First-principles data

formula & symmetry & system & method & surface energy σ [J/m²] \\
\hline
PdSbO$_4$ & I4$_1$md, No. 109 & (110) surface & DFT-r2SCAN & 1.12 \\